Computed values

crystal & space group & theory & remark & energy of mixing from Bi2OS2 and Y2OS2 in the Ibam structure [meV/atom] \\
\hline
YBiOS$_{2}$ & #46 & DFT-HSE06 & doubtful: it includes the strain energy of another functional's geometry & -1.713 \\